{"compound": "rhombohedral IrAgNi2Al4", "space_group": "R-3m", "method": "DFT (LDA)", "average DOS within approximately ±0.2 eV of the Fermi level [states/eV per atom]": 0.328}
{"compound": "Ca2IrNi3P4", "space_group": "P-4m2", "system": "at 8 GPa", "method": "r2SCAN+SOC", "average DOS within approximately ±0.2 eV of the Fermi level [states/eV per atom]": 0.478}
{"compound": "ScAsSb", "space_group": "P4/nmm", "method": "DFT-PBEsol", "remark": "doubtful", "average DOS within approximately ±0.2 eV of the Fermi level [states/eV per atom]": 0.592}
{"compound": "monoclinic MoSe2", "space_group": "P21/m", "method": "OFR2", "remark": "doubtful: the average over energy may be far from the value at the Fermi level itself, and can even change the other way", "average DOS within approximately ±0.2 eV of the Fermi level [states/eV per atom]": 0.210}
{"compound": "tetragonal Ta2WGe2", "space_group": "P4/mbm", "method": "DFT-HSE06", "average DOS within approximately ±0.2 eV of the Fermi level [states/eV per atom]": 0.398, "Voigt–Reuss–Hill shear modulus [GPa]": 113.3, "aggregate Young's modulus Y (VRH) [GPa]": 290.7, "elastic modulus C11 [GPa]": 373.4, "elastic modulus C12 [GPa]": 162.2, "elastic modulus C13 [GPa]": 163.0}
{"compound": "tetragonal TaMoN", "space_group": "P4/nmm", "system": "-2% uniaxial deformation along [001]", "method": "DFT-PBEsol", "average DOS within approximately ±0.2 eV of the Fermi level [states/eV per atom]": 0.276, "ΔE vs. the undeformed cell [meV per atom]": 7.879, "longitudinal stress in uniaxial tension (+) or compression (−) [GPa]": -10.56}
{"compound": "orthorhombic Hf3Ta3Si4", "space_group": "Amm2", "system": "+2% axial strain along [100] at fixed cross-section", "method": "DFT-r2SCAN", "average DOS within approximately ±0.2 eV of the Fermi level [states/eV per atom]": 0.288, "ΔE vs. the undeformed cell [meV per atom]": 5.415, "longitudinal stress in uniaxial tension (+) or compression (−) [GPa]": 5.263}
{"compound": "cubic Y3PbC", "space_group": "Pm-3m", "method": "DFT-HSE06", "average DOS within approximately ±0.2 eV of the Fermi level [states/eV per atom]": 0.380}